Calculated properties

At the PET-OMAD-S (machine-learned potential) level, Hg2Al3GaSe4Te4 [C2] shows a cell volume per atom of 28 A^3/atom. At the DFT-LDA level, a neutral H interstitial in CaH12O6Cl2 [P321] (42-atom cell) (remark: doubtful: the cell's symmetry or starting geometry may have kept it from a lower structure) shows a net spin magnetisation per cell of 0.000 Bohr magnetons and a largest atomic spin magnetic moment of 0.000 Bohr magnetons. According to HSE12+SOC, a (11$\bar{2}$0)-oriented surface of trigonal CsHgBiF$_6$ [P312] (9.4 Å film) (remark: doubtful: it includes the strain energy of another functional's geometry) has a surface energy of 0.1 J m-2. According to v2-sregTM, monoclinic Ta$_5$Ti$_3$Si$_8$ [Cm] has a DOS within ~0.4 eV of E$_F$ of 0.508 states/eV per atom. At the HSE level, a (11$\bar{2}$0)-oriented surface of rhombohedral PdAuIn [R$\bar{3}$m] (4.4 Å film) shows a work function φ of 4.4 eV. According to HSEsol, a Hf atom occupying a Ti lattice site in monoclinic TiTa$_5$ [P2$_1$/m] (1 in 4) has a DOS within ~0.4 eV of E$_F$ of 1.115 states/eV per atom. At the GGA-PBEsol level, the (10-11) surface of Ag5Al2 [R-3m] (10.0 Å film) (remark: doubtful: the cells may differ in a second way, such as a distortion that only some of them made, so their differences needn't come from the stated change) shows a DOS within ~0.2 eV of E$_F$ of 0.327 states/eV per atom. According to PET-MAD-S 1.6+D3(BJ) (machine-learned potential), a (010)-oriented surface of orthorhombic MgHg$_2$Te$_3$ [Imm2] (6.9 Å film) has a surface energy of 0.3 J m-2.